{"compound": "amorphous phase of InGaZnO4 (270 K/ps quench)", "system": "Zn atom (bonded to 4 O; 2.81 Å from the defect) at an O vacancy holding one H (charge +1; as H on metal; the missing O was bonded to 2 In and 2 Zn; nearest metals In at 1.9 Å, In at 2.4 Å, Zn at 2.8 Å, Zn at 2.8 Å and Zn at 3.0 Å)", "method": "r2SCAN meta-GGA", "remark": "not checked against measurements; a learned potential made the glass; without the cell's charged background, about 0.2 eV higher per unit of positive charge; with the core hole its sign may differ", "Zn 1s binding energy shift in the initial-state approximation, relative to the Zn mean in the pristine film [eV]": 0.57, "initial-state chemical shift of the Zn 1s XPS binding energy from the same atom's defect-free value [eV]": 0.22}